First-principles data

- Ag2B2SSe3 (C2): HSE unit-cell edge length a 10.40 Å, b 5.795 Å, c-axis lattice parameter 5.624 Å, D_calc 5.762 g/cm^3, average nearest-neighbor distance 2.147 Å, interaxial angle β in the conventional cell 120.5 deg
- VCo3 (Pm-3m), Nb_V defect, 1 in 8: r²SCAN DOS within ~0.4 eV of EF 0.802 states/eV per atom
- Ta3W3Mo2(010) slab (Immm), 11.3 Å film: r²SCAN average nearest-neighbor distance 2.716 Å, separation of the film's two opposite outermost atomic planes 9.078 Å, shortest interatomic distance 2.654 Å
- TaMoSi(010) slab (Ima2), 6.0 Å film: HISS DOS within ~0.2 eV of EF 0.444 states/eV per atom
- Ba2UCu2S5 (C2/m), Cu_S^× defect (site 1 of 3), 30-atom cell: GGA-PBEsol net spin magnetic moment per cell 7 μ_B, largest atomic spin magnetic moment 1.911 μ_B
- NiAs-type SnCu (P63/mmc), As substituting for Cu, 1 in 16: r²SCAN+SOC DOS within ~0.4 eV of EF 0.343 states/eV per atom
- In2Ga2N3As (R3m): GGA-PBEsol DOS within ~0.2 eV of EF 0.094 states/eV per atom
- monoclinic ZnMoO4, Rh_Mo defect, 1 in 4: SCAN+rVV10 net spin magnetic moment per cell 3 μ_B, largest atomic spin magnetic moment 1.235 μ_B
- Ba2Se3 (Cmc21), (010) surface, 17.6 Å film: HSE12 ionisation energy 4.76 eV
- Sc6PdSi2 (P31m): r²SCAN+SOC (remark: doubtful: the cell's symmetry or starting geometry may have kept it from a lower structure) DOS within ~0.4 eV of EF 1.203 states/eV per atom
- Au5Ag2Cu(100) slab (I4/mmm), 8.0 Å film: GGA-PBEsol DOS within ~0.2 eV of EF 0.317 states/eV per atom
- beta-KSiH3 (Pnma), Vac_Si^× defect, 40-atom cell: GGA-PBEsol computed widest DOS gap near the Fermi level EF 1.351 eV, computed energy separation between the highest filled and lowest empty states 1.351 eV